{"formula": "nitrided SiO2 on the polar faces of 4H-SiC", "case": "C atom (bonded to 1 C at 1.65 Å and 3 Si at 1.92 to 1.93 Å; bonded to the added C; 6.3 Å into the 4H-SiC from the interface at the Si face (0001) of 4H-SiC) at C on Si's site (charge 0; 5.8 Å into the 4H-SiC from the interface at the Si face (0001) of 4H-SiC) in a stack", "xc": "PBEsol ΔSCF on HSE06 geometries", "remark": "atoms' shifts narrowly missed their lab check; one small model of the interface", "ΔBE (C 1s, same atom, with defect minus without) [eV]": 0.64, "C 1s chemical shift due to initial-state effects, relative to the same atom in the defect-free system [eV]": 0.74, "final-state contribution to the C 1s core-level shift relative to the same atom without the defect [eV]": -0.10}
{"formula": "hydroxylated α-cristobalite SiO2(101) (single silanols, 4.9 OH/nm²)", "case": "C atom (in C9H17HfN2O3; bonded to H, 2 C and Hf) of the adsorbed product of the step O-Hf(C5H5)(NMe2)2* + O3 → O-Hf(NMe2)2(C5H5O3)* (earlier: HfCp(NMe2)3 binds at O-H and loses NMe2 as HNMe2), coverage 0.61 per nm²", "xc": "r2SCAN ΔSCF on r2SCAN+rVV10 geometries", "remark": "its lab check passed, but had no case like this; the product may have lower forms", "C 1s core ionization energy (relative to the vacuum level of the surface with no adsorbate, calibrated using one experimental peak) [eV]": 289.00}
{"formula": "diffusion of the Cu vacancy along the metastable form of the Σ5 (310)[001] symmetric tilt grain boundary in θ-CuAl2", "xc": "RPBE", "remark": "not checked against measurements; metastable, as the host can rebuild around the defect", "defect formation energy at the boundary minus that of the same defect in bulk CuAl2 [eV]": -0.36}
{"formula": "rhodium metal", "sg": "#225", "case": "vacancy-trapped oxygen, O next to 3 Rh", "xc": "r2SCAN+rVV10 on rescaled r2SCAN geometries", "remark": "not checked against measurements", "binding energy Eb between the vacancy and the O interstitial (zero-point vibrations omitted, positive if binding is favourable) [eV]": 1.67, "zero-point-corrected vacancy binding energy E_bind of interstitial O (ZPE from r2SCAN, positive when binding is favorable) [eV]": 1.71}